| Formula | Space group | Case | Theory | Remark | Net moment [μB/atom] |
|---|---|---|---|---|---|
| titanium vanadium nitride TiVN | P3m1, trigonal | (11$\bar{2}$0) surface plane, 5.8 Å film | GGA-PBEsol | - | 0.18 |
| Fe6SiSnGe | P-6 | - | GGA-PBEsol | - | 1.37 |
| MnPdNi$_4$ intermetallic | P4mm, tetragonal | - | GGA-PBEsol | - | 1.05 |
| Fe2Al | I4/mmm | (100) surface, 4.3 Å film | GGA-PBEsol | - | 1.70 |
| TiMn2Co6As6 | R-3 | - | GGA-PBEsol | - | 0.40 |
| zinc cobalt fluoride Zn$_3$CoF$_8$ | C2/m, monoclinic | - | GGA-PBEsol | - | 0.25 |
| VAu$_3$ intermetallic | P6$_3$/mmc, hexagonal | (0001) surface plane, 9.2 Å film | MS-PBEl | not the ground state | 0.77 |
| NbVCo$_2$ intermetallic | P4/mmm, tetragonal | (110) surface plane, 5.9 Å film | GGA-PBEsol | doubtful | 0.00 |
| PtNi$_6$Zn$_2$ intermetallic | C2/m, monoclinic | (100) surface plane, 15.1 Å film | HISS | - | 0.59 |
| iron cobalt boride FeCo$_2$B | - | slab cut parallel to the (010) plane, about 10 Å thick, with Ni for the outermost Co | HSEsol | - | 1.39 |
| manganese nickel oxide Mn$_2$NiO$_8$ | P$\bar{3}$, trigonal | nanosheet, 2 layers | r2SCAN+rVV10 | - | 0.18 |
| terbium iridium silicide TbIrSi$_3$ | I4mm, tetragonal | - | HSE12 | - | 1.20 |